Computed values

HSE06 on r²SCAN+rVV10 geometries run on 5-layer stack of H-MoTe2 in AbA CaC BcB CaC AbA stacking, stacking notation starts at the bottom, capitals mark anions (remark: not checked against measurements) finished: conduction band minimum relative to the vacuum above (at 0.60 of the way from Γ to K) = -3.870 eV, share of the conduction band minimum on layer 1 from the bottom = 5 %, share of the conduction band minimum on layer 2 from the bottom = 23 %, share of the conduction band minimum on layer 3 from the bottom = 43 %, share of the conduction band minimum on layer 4 from the bottom = 23 %, share of the conduction band minimum on layer 5 from the bottom = 5 %